formula  space group  functional  ΔH_f [eV/atom]  measured
rhombohedral BaCeO3  R-3c  r²SCAN  -3.42  BaCeO3 (perovskite, Pnma): formation enthalpy -1688.6 kJ/mol (powder, 298 K, solution calorimetry)
Li3(SO4)F  P4/nmm  r²SCAN  -2.27  -